Computed values

crystal & case & theory & remark & classical h⁺ capture barrier (CCD curve crossing, q$_{initial}$ = -2) [eV] \\
\hline
baddeleyite-type HfO$_2$ & H–H defect pair ($\mathrm{H_{i}}$–$\mathrm{H_{i}}$), net spin moment: 1 μB for charge -1, 0 μB for charge -2, metastable defect configuration for charge -1 & HISS & one charge is never the lowest (negative U); it has rearranged away from the named sites; the pair isn't bound at some charges; the host also self-traps holes; from an extrapolated curve; such barriers missed their lab check, and real ones can be far lower & 0.61 \\